First-principles data

formula & system & functional & remark & result \\
\hline
gas-phase DEA reaction Hf(O)H + e⁻ → HfO⁻ + H & - & B2GP-PLYP-D3(BJ)//ωB97X-D3(BJ) & not checked against measurements & thermochemical threshold energy at 0 K 1.66 eV \\
an extra Mo atom in organosilicate glass (SiCOH) with one methyl group to each Si & Fermi level at mid-gap & r2SCAN meta-GGA & not checked against measurements; the glass is a bond-switching model; a higher charge may be more stable & most stable charge state 1 e \\
HexSH adsorbed on bare Co(0001) & associative (non-dissociative) adsorption at 0.68 nm⁻² & rev-vdW-DF2 & at best metastable, as a reacted form is lower in r2SCAN+rVV10 & shortest bond from adsorbate S to surface Co 2.19 Å \\
MeSH adsorbed on bare α-Al2O3(0001) & associative (non-dissociative) adsorption at 0.73 nm⁻² & HSE06-D3//r²SCAN+rVV10 & not checked against measurements & adsorption energy (negative if bound) -1.43 eV \\
clean ruthenium (0001) surface & reaction C5H14NSi* + H2 → SiMe3(NMe2) + H* at a full inhibitor layer of (dimethylamino)trimethylsilane (bound by SiMe3(NMe2) → SiC5H14N* + ½ H2; 1.9 per nm²), surface cell area 1.57 nm² & RPBE//r²SCAN+rVV10 & r2SCAN+rVV10 missed its lab check on layers' densities and losses & reaction energy (from the separated reactants to the adsorbed products) -0.50 eV; reaction energy (from the separated reactants to the separated products) -1.48 eV; desorption energy of the gaseous product -0.98 eV \\
the aqueous cleavage of the In-O bond of InF2(H2O)-OIn(OH)2(H2O) (a cluster model of In2O3) by OH⁻ & 3 further explicit waters, etchant at 1 mol/L, hydrolysis & r²SCAN-D4/SMD//B3LYP-D4 & this method missed its lab check; includes the metal's uptake of water; the metal may hold too few waters; forms with a further bridge, which can be much lower, were left out & Gibbs energy of the reactant complex relative to the separated reactants (25 °C) -107.5 kJ/mol; Gibbs energy of the transition state relative to the separated reactants (In-O breaks, 25 °C) -68.1 kJ/mol; Gibbs energy of the product complex relative to the separated reactants (25 °C) -76.9 kJ/mol \\
clean, stepped (001) surface of silicon (2×1, SB steps, rebonded edge) & reaction Ge2H6(g) → Ge2H5* + H* (dissociative adsorption) at two neighbouring rebonded atoms at a step's foot (bare Si and bare Si), 4.73 nm² supercell & transition-state theory on rev-vdW-DF2//r²SCAN+rVV10 & r2SCAN+rVV10 missed its lab check on barriers; other bonds change too; the steps were kept buckled, though a level form with spins is lower in some methods & log10 of the rate constant of crossing the barrier in s⁻¹ (from the adsorbed state, 400 °C) 11.5; log10 of the rate constant of crossing the barrier in s⁻¹ (from the adsorbed state, 600 °C) 11.7; log10 of the rate constant of crossing the barrier in s⁻¹ (from the adsorbed state, 800 °C) 11.8; log10 of the rate constant of crossing the barrier in s⁻¹ (from the adsorbed state, 1000 °C) 11.9 \\
zinc blende aluminum antimonide & O incorporated on the Sb sublattice (OSb) & HSE06 hybrid DFT & - & distance from the O atom to its nearest neighbour, Al (charge +1) 1.75 Å; displacement of the O atom from the lattice site (charge +1) 0.94 Å; distance from the O atom to its nearest neighbour, Al (charge -1) 1.88 Å; displacement of the O atom from the lattice site (charge -1) 0.87 Å \\
the reaction MoCl5* → MoCl4* + Cl* on Mo(110) precovered with 5.3 NH per nm² & 1.12 nm² cell & rev-vdW-DF2 & this method missed its lab check on clean surfaces' barriers; the layer rearranges into a higher form than its reference, and a lower one may exist; the clean surface's value is doubtful; further bonds break past the saddle & energy of the transition state less that on the clean surface, both relative to the gas 0.44 eV \\
gaseous ZrCl3(NMe2) & - & PBE0-D3(BJ) & - & shortest Zr-Cl distance (centre to ligand) 2.342 Å; longest Zr-Cl distance (centre to ligand) 2.353 Å; Zr-N distance (centre to ligand) 1.973 Å; intrinsic atomic orbital charge on the central Zr 1.30 e; Bader charge on the central Zr 2.36 e \\
Si:C (Fd-3m, 3.12 at.% substitutional, N_C = 1.5×10²¹ cm⁻³) & periodic charge-neutral doping, pristine r2SCAN lattice constants, SOC not included & TASK on r²SCAN geometries & not checked against measurements & band velocity relative to the undoped band's (corrected for the array's band folding, conduction band, at the level that one electron per dopant would reach) 0.95; spectral weight kept by the unfolded band (conduction band, at the level that one electron per dopant would reach) 90 %; share of the band on C (conduction band, at the level that one electron per dopant would reach) 3.6 %; share of the band on the replaced atom before doping (conduction band, at the level that one electron per dopant would reach) 3.1 % \\
amorphous In-Ga-Zn oxide (In:Ga:Zn = 1:2:1) & O atom (neighbours Ga at 1.82 Å (which has 3 O), Zn at 1.93 Å (4 O), In at 2.08 Å (5 O); 2.62 Å from the defect) at an O vacancy holding one H (charge +1; as H on metal; the missing O was bonded to 1 In and 2 Ga; nearest metals Ga at 1.8 Å, In at 1.9 Å, Ga at 2.2 Å, Ga at 3.6 Å and Ga at 3.7 Å) & LAK ΔSCF on r²SCAN geometries & not checked against measurements; a learned potential made the glass; includes a lasting rearrangement of the glass; without the cell's charged background, about 0.2 eV higher per unit of positive charge & core-level O 1s binding-energy shift (relative to its element's mean in the defect-free film) -0.13 eV \\
fluorinated wurtzite ZnO(10-10) with 11.9 F/nm² & reaction Zn* + 2 F* + SiCl4(g) → Zn vacancy + ZnFCl(g) + SiFCl3(g) at a top Zn atom (originally bonded to 4 F and 1 O), 1.34 nm² supercell & HSE06-D3(BJ)//r²SCAN+rVV10 & r2SCAN+rVV10 missed its lab check on which materials etch; the surface is metastable, as it has a lower form & overall reaction energy per atom removed 1.43 eV \\
decomposition of adsorbed SiH$_3$N(C(CH$_3$)(NCH$_3$))(CH$_3$) to adsorbed Me-amd and SiH$_3$ on Ni-terminated δ-phase Ni$_2$Si(100) (lattice parameters b < a < c) & Me-amd: N,N'-dimethylacetamidinate & rev-vdW-DF2 & this method missed its lab check; it probably has a faster way to split; only an estimate, as no saddle converged & activation barrier from the adsorbed reactant 0.73 eV; energy of the transition state relative to the gas-phase reactant -2.09 eV \\
gas-phase reaction GeH$_4$ + HCl → GeH$_3$Cl + H$_2$ & - & ωB97X-D3(BJ) & - & activation entropy at 298 K and 1 bar (from separated reactants, singlet path) -111.1 J/(mol K); zero-point contribution to the activation enthalpy (from separated reactants, singlet path) 3.5 kJ/mol \\
interstitial B at the Σ5 (210)[001] symmetric tilt grain boundary in L12 Al$_3$Sc & A = 1.12 nm² per solute & r2SCAN meta-GGA & not checked against measurements & segregation energy from an interstitial site in bulk Al3Sc (negative if bound) (most stable site) -0.89 eV \\